r2SCAN run on Sr2PtAuGa12 (I4/mmm), in the unit cell of Sr2PtAuAl12 finished: K_0 = 62 GPa
PBEsol+DMFT run on Ba3Sc2Cr2As2O5 (I4/mmm) finished: largest long-lived d-shell local moment in the paramagnetic state = 3.821 Bohr magnetons, largest instantaneous d-electron local moment = 4.020 Bohr magnetons
SG4 run on Li7Nb12N24 (P-1) finished: volume = 12 Å³/atom
LDA run on Au2ZnGeS2Se2 (Fmm2) finished: volume = 22 Å³/atom
r²SCAN+D3(BJ)-ATM run on Ba8Cd3Cu3Zn2 (P1) finished: volume = 35 Å³/atom
LDA run on BiSeBr (P2_1/m) finished: theoretical E_g = 0.9 eV; vs lab value: BiSeBr (Pnma): optical gap 1.54 eV (light polarised E perpendicular to c)
MACE-MPA-0 (machine-learned potential) run on Cu2CdSnSTe3 (Cm) finished: volume = 29 Å³/atom
r2SCAN run on Cd4Be3S6Se (R3m) finished: unit-cell edge length a = 3.854 angstrom, cell parameter along the c axis = 68.36 angstrom, ρ = 4.237 g/cm^3, ⟨d_NN⟩ = 2.302 angstrom